DFT results

r2SCAN on HSE06 geometries gives S on O's site in monoclinic HfO2 [P21/c] (charge -1, spin 1/2, on the O site with 3 Hf at a mean 2.08 Å, about C1 symmetry, nucleus: S with 3 Hf at 2.37 to 2.52 Å and 2 O at 2.66 to 2.70 Å, part of the defect, 2.39 Å from the atom with the most spin) a C_Q(³³S) of -6.83 MHz and an atomic spin population (Voronoi partitioning) of 0.014 electrons.
r2SCAN on HSE06 geometries predicts that S_N in β-silicon nitride (charge -2, spin 1/2, on the N site with 3 Si at a mean 1.74 Å, about C1 symmetry, nucleus: S with 2 Si at 2.21 to 2.22 Å, part of the defect, 2.21 Å from the atom with the most spin) (remark: this charge is never the stable one) has a C_Q(³³S) of 13.0 MHz and an atomic spin population (Voronoi partitioning) of 0.136 electrons.